Calculated properties

At the HSE06 level, a (010) film of ReFeP (about 8 Å thick, with Cr for the outermost Fe) shows a magnetic moment of 0.79 μB/atom.